Crystal; Space group; Case; experimental value; Functional; Remark; Surface formation energy [J/m^2]
Ca₄Pt₂Pd; R3̄m, no. 166; (101̄1) slab, thickness t = 8.3 Å; -; SevenNet-0 (machine-learned potential); -; 0.6
Pd3Ag8; C2/m; (100) surface, 8.6 Å film; -; PET-OMat-S (machine-learned potential); -; 1.0
Hf₅Ru₄Ni; P4/mmm, no. 123; (110) slab, thickness t = 9.0 Å; -; r²SCAN; doubtful: the cells may differ in a second way, such as a distortion that only some of them made, so their differences needn't come from the stated change; 2.3
CoAgCu; C2/m, no. 12; (001) slab, thickness t = 13.5 Å; -; MACE-MPA-0 (machine-learned potential); -; 0.9
Ag₄Al₅; P1̄, no. 2; (010) slab, thickness t = 8.5 Å; -; r²SCAN; -; 0.9
AuAg₅Zn₆; C2/m, no. 12; (100) slab, thickness t = 13.5 Å; -; GGA-PBEsol; -; 1.0
Cs₂TlMnCl₆; Fm3̄m, no. 225; (110) slab, thickness t = 14.9 Å; -; GGA-PBEsol; -; 0.2
Sr₂MgZn; R3m, no. 160; (112̄0) slab, thickness t = 9.5 Å; -; r²SCAN+SOC; doubtful: it includes the strain energy of another functional's geometry; 0.5
MoCo2Ni; I-4m2; (100) surface, 7.1 Å film; -; r²SCAN; -; 2.8
Ca₃Ag₂Zn; P4/mmm, no. 123; (101) slab, thickness t = 6.9 Å; -; LDA; doubtful: it includes the strain energy of another functional's geometry; 1.1
Cr₄SnS₈; F4̄3m, no. 216; (001) slab, thickness t = 15.0 Å; -; HSE; doubtful: it includes the strain energy of another functional's geometry; 0.3
half-Heusler HfPtPb; -; (110) slab, thickness t = 9.1 Å; -; vdW-DF-C09; doubtful: it includes the strain energy of another functional's geometry; 1.8
LaNiCuSi₂; P4/nmm, no. 129; (100) slab, thickness t = 8.2 Å; -; r²SCAN; -; 1.5
SrMgIn3; I-4m2; (100) surface, 4.7 Å film; -; r²SCAN; -; 0.7
YPd₂Si; P6₃/mmc, no. 194; (101̄0) slab, thickness t = 7.3 Å; -; r²SCAN+rVV10; -; 2.0
CaZn₃Al; I4mm, no. 107; (100) slab, thickness t = 4.2 Å; -; HSE; doubtful: it includes the strain energy of another functional's geometry; 0.9
Ti3NbFe2; P4/mmm; (110) surface, 6.2 Å film; -; LDA; doubtful: it includes the strain energy of another functional's geometry; 2.7
Hf₂GaN; R3̄m, no. 166; (112̄0) slab, thickness t = 7.9 Å; -; r²SCAN; -; 2.0
YNi2Zn; Pmma; (001) surface, 19.6 Å film; -; LDA; doubtful: it includes the strain energy of another functional's geometry; 1.1
YAgSSe; R3̄m, no. 166; (101̄1) slab, thickness t = 11.2 Å; -; PET-MAD-S 1.6 (machine-learned potential); -; 0.8
Ta₈Nb; I4/mmm, no. 139; (110) slab, thickness t = 13.9 Å; -; r²SCAN; -; 2.6
ScZrN₂; P4/mmm, no. 123; (110) slab, thickness t = 9.0 Å; -; GGA-PBEsol; -; 1.5
Pt₄B; R3̄m, no. 166; (0001) slab, thickness t = 21.0 Å; -; HSE; doubtful: it includes the strain energy of another functional's geometry; 1.4
Cs₂HgSnTe₄; I4̄2m, no. 121; (100) slab, thickness t = 13.5 Å; -; r²SCAN; -; 0.2
Ba₄SrZn₅; P4/mmm, no. 123; (101) slab, thickness t = 11.6 Å; -; LDA; -; 1.1
Sc₂Pt₂Ga₃Al; Cm, no. 8; (010) slab, thickness t = 10.5 Å; -; HSE; doubtful: it includes the strain energy of another functional's geometry; 1.7
SrAu₃Si₂; C2/m, no. 12; (100) slab, thickness t = 14.6 Å; -; HISS; doubtful: it includes the strain energy of another functional's geometry; 0.9
GaP; P4₂/mnm, no. 136; (001) slab, thickness t = 5.8 Å; GaP (F-43m): surface energy = 2 J/m² (single crystal, (111) face, indentation bend fracture); SCAN+rVV10; doubtful: it includes the strain energy of another functional's geometry; 1.0
UPdSn; P63/mmc; (10-10) surface, 17.0 Å film; -; PBEsol+D3(BJ); doubtful: it includes the strain energy of another functional's geometry; 2.2
Au7CuAl2; I4/mmm; (100) surface, 6.2 Å film; -; r²SCAN; -; 1.0
TaNb₂Al; P4/mmm, no. 123; (110) slab, thickness t = 7.2 Å; -; r²SCAN; -; 2.3
Hg₂Zn₂STe₃; Cm, no. 8; (010) slab, thickness t = 10.8 Å; -; r²SCAN+D4; -; 0.3